Simulation summary

SrIn2H2 (P-3m1) by WC => near-Fermi-level density of states (DOS, window half-width ≈ 0.2 eV) 0.055 states/eV per atom
monoclinic NbMoSi4 (C2/m, monoclinic), 6 GPa by HSE => lowest zone-centre optic mode frequency (negative when imaginary) 209.8 cm^-1